DFT results

When Al substituting for In in ZrNi4In [F-43m] (1 in 4) is calculated with PET-OMAD-S (machine-learned potential), the substitution energy is -0.60 eV.

When a substitutional sulfur impurity at the antimony site (site 4 of 6) in In$_5$AlSb$_6$ [P3m1, trigonal] (substituted fraction x = 1/18) is calculated with r²SCAN (remark: doubtful), the substitution energy is 0.22 eV.

When a substitutional gallium impurity at the zinc site in CaAu$_2$AgZn$_2$ [P$\bar{3}$m1, trigonal] (substituted fraction x = 1/12) is calculated with HSE06, the substitution energy is -0.24 eV.

We ran PET-OMat-S (machine-learned potential) on a substitutional zinc impurity at the gallium site in Ba$_2$Pt$_5$Ga$_4$ [Fmmm, orthorhombic] (substituted fraction x = 1/12) and found that its substitution energy is 0.30 eV.

We ran GGA-PBEsol on a substitutional zirconium impurity at the tantalum site (11-fold site) in Ta$_5$Cu$_4$Ge$_4$ [P$\bar{1}$, triclinic] (substituted fraction x = 1/10) and found that its substitution energy is -1.02 eV.

We ran r²SCAN+rVV10 on Pb substituting for Sn in Na2SnBr4 [Cmmm] (1 in 4) and found that its substitution energy is -0.68 eV.

When a substitutional silicon impurity at the aluminum site (8-fold site) in HfNi$_4$Al$_3$ [R$\bar{3}$m, rhombohedral] (substituted fraction x = 1/12) is calculated with MACE-MPA-0 (machine-learned potential), the substitution energy is 0.37 eV.

We ran HSE06 on a substitutional tellurium impurity at the selenium site in GeSe$_2$ [I$\bar{4}$2d, tetragonal] (substituted fraction x = 1/32) and found that its substitution energy is 0.46 eV.

When a substitutional bismuth impurity at the hafnium site (site 2 of 2) in HfSnO$_4$ [Pmmm, orthorhombic] (substituted fraction x = 1/4) is calculated with r²SCAN+rVV10, the substitution energy is 8.99 eV.

We ran r²SCAN+SOC on a substitutional gallium impurity at the aluminum site (next to 5 Al) in BaRhAl$_6$ [P4/mmm, tetragonal] (substituted fraction x = 1/24) and found that its substitution energy is -0.56 eV.

We ran optB88-vdW on a substitutional lead impurity at the aluminum site (3-fold site) in Sr$_5$Al$_5$Sn [P$\bar{6}$m2, hexagonal] (substituted fraction x = 1/20) (remark: doubtful: it includes the strain energy of another functional's geometry) and found that its substitution energy is -0.07 eV.

When Ag substituting for Ni (next to 3 Ge, 3 Ni, 1 Pt and 3 Si) in Pt3Ni5Ge3Si5 [Cm] (1 in 10) is calculated with HSE06 (remark: doubtful: it includes the strain energy of another functional's geometry), the substitution energy is 2.46 eV.

When a substitutional hafnium impurity at the lanthanum site in LaZnAl$_2$Si [I4mm, tetragonal] (substituted fraction x = 1/9) is calculated with GGA-PBEsol, the substitution energy is 2.40 eV.

We ran r²SCAN+SOC on a substitutional sodium impurity at the zirconium site (13-fold site) in Zr$_6$CoSn$_2$ [P$\bar{6}$2m, hexagonal] (substituted fraction x = 1/18) (remark: doubtful: it includes the strain energy of another functional's geometry) and found that its substitution energy is 1.86 eV.

When a substitutional gold impurity at the platinum site in MnPt$_2$Ag [P2/m, monoclinic] (substituted fraction x = 1/16) is calculated with GGA-PBEsol, the substitution energy is 0.31 eV.

We ran LDA on a substitutional arsenic impurity at the aluminum site (site 3 of 3) in FeAl$_6$ [Cmcm, orthorhombic] (substituted fraction x = 1/24) (remark: doubtful: it includes the strain energy of another functional's geometry) and found that its substitution energy is 0.94 eV.

We ran SOGGA on Mo substituting for Pt in orthorhombic PtSi [Pnma] (1 in 16) (remark: doubtful: it includes the strain energy of another functional's geometry) and found that its substitution energy is 0.68 eV.

We ran GGA-PBEsol on a substitutional cobalt impurity at the aluminum site (11-fold site) in Fe$_5$Al$_8$ [I$\bar{4}$3m, cubic] (substituted fraction x = 1/16) and found that its substitution energy is 0.03 eV.

When a substitutional germanium impurity at the zinc site in chalcopyrite ZnSiAs$_2$ (substituted fraction x = 1/10) is calculated with GGA-PBEsol, the substitution energy is 1.97 eV.

We ran r²SCAN on a substitutional hafnium impurity at the zirconium site (14-fold site) in MgZr$_6$N [P$\bar{1}$, triclinic] (substituted fraction x = 1/18) and found that its substitution energy is 0.11 eV.

When Ta substituting for V (9-fold site) in SrV3O7 [Pmmn] (1 in 12) is calculated with HSE06 (remark: doubtful: it includes the strain energy of another functional's geometry), the substitution energy is 0.91 eV.

When B substituting for Zn (site 2 of 3) in CdZnSSe [Pmm2] (1 in 6) is calculated with PET-OMat-S (machine-learned potential), the substitution energy is 2.84 eV.

We ran r²SCAN on Mg substituting for Pt in L12 Pt3Ag [Pm-3m] (1 in 24) (remark: doubtful) and found that its substitution energy is -1.71 eV.

When a substitutional nickel impurity at the platinum site (next to 5 Ag and 3 Pt) in Sr$_2$Pt$_5$Ag$_5$ [Pmmm, orthorhombic] (substituted fraction x = 1/10) is calculated with LDA (remark: doubtful: it includes the strain energy of another functional's geometry), the substitution energy is 0.86 eV.

When Ag substituting for Si in Bi4Si3O12 [I-43d] (1 in 6) is calculated with HSE06 (remark: doubtful: it includes the strain energy of another functional's geometry), the substitution energy is 12.92 eV.

We ran rVV10 on Hf substituting for Zr in ZrTe3 [P21/m] (1 in 8) and found that its substitution energy is 0.39 eV.

We ran GAM on a substitutional tungsten impurity at the palladium site in Pd$_2$B [Pnnm, orthorhombic] (substituted fraction x = 1/16) (remark: doubtful: it includes the strain energy of another functional's geometry) and found that its substitution energy is 2.47 eV.

When a substitutional cadmium impurity at the indium site in Zn$_2$In$_3$AlO$_8$ [R$\bar{3}$m, rhombohedral] (substituted fraction x = 1/6) is calculated with r²SCAN, the substitution energy is 3.09 eV.

We ran HSE06 on a substitutional hafnium impurity at the zirconium site in ZrNbNO$_3$ [P2$_1$, monoclinic] (substituted fraction x = 1/4) (remark: doubtful) and found that its substitution energy is -0.10 eV.

We ran HSE06 on a substitutional selenium impurity at the aluminum site in ZnAl$_2$O$_4$ spinel [Fd$\bar{3}$m, cubic] (substituted fraction x = 1/16) (remark: doubtful: it includes the strain energy of another functional's geometry) and found that its substitution energy is 10.99 eV.

We ran r²SCAN on a substitutional silicon impurity at the gallium site (site 4 of 6) in Ga$_3$P$_2$As [P3m1, trigonal] (substituted fraction x = 1/18) and found that its substitution energy is 1.73 eV.

When a substitutional arsenic impurity at the oxygen site in scheelite-type ZrSiO$_4$ (substituted fraction x = 1/16) is calculated with WC (remark: doubtful: it includes the strain energy of another functional's geometry), the substitution energy is 9.05 eV.